Calculated properties

## free-standing (0001) film of 4 cation layers cut from hexagonal (P-3m1) La2O3, pristine surface, indexed using lattice parameters 3.9, 3.9 and 6.1 Å
r²SCAN+rVV10 results
remark: not checked against measurements
surface stress component parallel to the 3.93 Å lattice vector (positive = tensile): 3.04 N/m
surface stress τ transverse to the 3.93 Å unit-cell edge (τ > 0 tensile): 3.03 N/m
shear surface stress abs(f12) (axis 1 along the 3.93 Å lattice vector): 0.00 N/m